Calculated properties

## LuPt (space group Pnma, orthorhombic)
r2SCAN results
average Bader volume per Lu atom: 14.4 Å³
average Bader volume per Pt atom: 27.0 Å³